Simulation summary

Task: estimate the PBEsol (partly with r2SCAN force constants) + T-matrix and Boltzmann transport result for a substitutional Ir impurity at the Ge site in zinc-blende GeSi (ordered cell, neutral defect with 1 unpaired spin, defect density 1e20 cm⁻³) (remark: the same calculation in r2SCAN missed its lab check; leaves out scattering by the defect's spin or reorientation; from a small supercell, whose images affect the defect strongly; the real, disordered material conducts heat much less well).
Answer: mean phonon-defect scattering rate at 0.5 THz (mass perturbation only) 0.035 ns⁻¹, mean phonon-defect scattering rate at 1 THz (mass perturbation only) 0.80 ns⁻¹, mean phonon-defect scattering rate at 1.5 THz (mass perturbation only) 9.5 ns⁻¹, mean phonon-defect scattering rate at 2 THz (mass perturbation only) 140 ns⁻¹, mean phonon-defect scattering rate at 3 THz (mass perturbation only) 32 ns⁻¹ and mean phonon-defect scattering rate at 4 THz (mass perturbation only) 33 ns⁻¹

Q: What does r2SCAN+rVV10 give for the reaction O-H* + O-SnMe3* → (O)2SnMe2* + CH4 (later ligand exchange; following O-H* + SnMe4 → O-SnMe3* + CH4; the grafted Sn is bonded to one O of the surface) on amorphous SiO$_{2}$ surface with 4.1 OH groups per square nanometer (1.45 nm² surface cell) (remark: one patch of a glass that a learned potential made)?
A: The zero-point correction to the activation barrier is -0.11 eV.

Task: estimate the CCSD(T)//ωB97X-D3(BJ) result for the ligand-exchange pathway from TaH$_{3}$(CH$_{3}$O)$_{2}$ + AlH$_{3}$ to TaH$_{4}$(CH$_{3}$O) + AlH$_{2}$(CH$_{3}$O) in the gas phase (remark: not checked against measurements; the saddle lies below the separated products; its basis overbinds saddles with such heavy atoms, so the barrier is probably too low).
Answer: enthalpy barrier at 298 K with respect to the free reactants on the singlet potential energy surface -80.7 kJ mol⁻¹

Q: What does ωB97M-V/SMD//B3LYP-D4 give for the second intermediate in the aqueous cleavage of the Si-Ge bond of SiH2(OH)-GeH3 (a cluster model of SiGe) by HF2⁻ with NH4⁺ (3 further explicit waters, etchant at 1 mol/L, its parts already together, associative path; at this point: with the bond broken and a new group on the center)?
A: The IAO partial charge of the central Si is 1.44 e, the charge of the departing Ge atom in the intrinsic atomic orbital basis is -0.34 e and the Si-F WBO (newly formed bond) is 0.59.

Task: estimate the LAK on r2SCAN geometries result for an O atom (bonded to 2 Ga and 1 Zn; 3.97 Å from the defect) at interstitial H (charge -1; as H on metal; nearest metals Ga at 1.5 Å, Ga at 2.6 Å, Ga at 2.8 Å, Ga at 3.1 Å and Zn at 3.1 Å) in a-GaZnO (Ga:Zn = 2:1) (remark: such values missed their lab check; a learned potential made the glass; usually not the lowest form at this charge; includes a lasting rearrangement of the glass).
Answer: ¹⁷O NMR quadrupolar coupling parameter C_Q 5.24 MHz

Q: What does r2SCAN+rVV10//rev-vdW-DF2 give for the reaction Al(CH3)2Cl* → Al(CH3)2* + Cl* on Al-terminated θ-CuAl2(001) precovered with 3.8 (Cp) per nm² (1.83 nm² surface supercell) (remark: the same calculation in rev-vdW-DF2 missed its lab check on clean surfaces' barriers; the surface itself rearranges; an adsorbed state may be short-lived; the barrier may be far too high, as the path may not begin at the reactant's lowest pose; the layer rearranges into a higher form than its reference, and a lower one may exist; the search may have missed a lower arrangement of the layer; only an estimate, as no saddle converged)?
A: The activation energy from the adsorbed reactant is 1.41 eV.

Q: What does PBEsol ΔSCF on HSE06+D3(BJ) geometries give for an O atom (bonded to 1 H at 0.96 Å and 2 Hf at 2.10 to 2.16 Å; bonded to the added H; 1.1 Å into the amorphous HfO2 from the interface) at Cl on S's site with added H (charge 0; spin moment 2 μB; 0.5 Å into the monolayer MoS2 from the interface) in a stack of amorphous HfO2 on monolayer MoS2 (remark: atoms' shifts narrowly missed their lab check; one small model of the interface)?
A: The O 1s binding-energy shift excluding final-state screening, vs. the same atom with no defect is 1.68 eV and the ΔE$_{B}$^final(O 1s), screening term only, vs. the same atom without the defect is 0.75 eV.

Q: What does optB88-vdW//rev-vdW-DF2 give for the loss of one H atom from adsorbed CH$_{2}$NH$_{2}$ to the Al/Ru-terminated RuAl(110) surface, leaving CHNH$_{2}$* and H* (remark: the same calculation in rev-vdW-DF2 missed its lab check)?
A: The activation energy from the adsorbed reactant is 0.41 eV.

Q: What does RPBE ΔSCF on r2SCAN+rVV10 geometries give for a surface Ti atom (bonded to H and 9 Ti, and to N of the adsorbate; 0.1 Å above the adsorbate-free surface's top heavy atom) beside the adsorbed product of the step N2H4 → NHNH2* + H* (N2H4 dissociates at a bond to H) on pristine Ti(0001) (0.84 nm⁻² coverage) (remark: its lab check passed, but had no case like this; the product may have lower forms)?
A: The Ti 2p3/2 BE (vs. E$_{F}$, one-point calibration to experiment) is 453.85 eV and the binding energy offset of the titanium 2p3/2 photoemission peak from the substrate's own peak is 0.11 eV.

Task: estimate the HSE06 at r2SCAN's lattice result for a substitutional Mg impurity at the Si site neighboring a substitutional vanadium impurity at the Si site in 4H-silicon carbide (4H polytype, charge -2, C1 symmetry, local vibrational mode: the highest of 4, mostly of atoms other than the defect's Mg, in a phonon gap) (remark: its lab check passed, but had no case like this).
Answer: harm. freq. 707 1/cm

Q: What does RPBE//r2SCAN+rVV10 give for the etch step (*As)2(*AsH)InF → the surface without it + InF(g) (InF leaving; once the site has reacted with 1 HF) on InAs (110) surface, no adsorbates (surface unit cell of 1.57 nm²) (remark: not checked against measurements; it's only for a move to another site; the saddle may be that of another motion)?
A: The activation barrier is 1.84 eV, the activation energy of the reverse reaction, measured from the adsorbed products is 0.90 eV and the largest cumulative energy rise from any state to a later one on the reaction and desorption pathway is 1.84 eV.

Q: What does HISS give for an O vacancy near the interface of HfO$_{2}$/SiO$_{2}$ on the Si(110) substrate (site bound to 2 Si in amorphous SiO$_{2}$, 1.9 Å from interface 1, where SiO$_{2}$ meets the upper (110) face of silicon) (remark: one site in one model; the defect moves or rebonds away from this site; not converged with the cell's size; the same calculation in HSE06 missed its lab check)?
A: The +2/0 CTL with respect to the VBM of Si is 0.02 eV.